Simulation summary

HfNTi in Cmmm, Nb replacing Hf, 1 in 8 by GGA-PBEsol → density of states within about 0.4 eV of the Fermi level 0.473 states/eV per atom
Bi₂STe₂ in R3̄m, 2D sheet, 3 layers by PBEsol+D3(BJ) → electron affinity 4.67 eV